First-principles data

Crystal  Space group  System  Functional  Bader charge of Ca (ground state) [e]
monoclinic hafnia  P2_1/c  N_O-Ca_Hf complex, charge +3, on the O site with 3 Hf at 2.04 to 2.14 Å, atom: Ca with 6 O at 2.17 to 2.43 Å, part of the defect  r²SCAN  1.58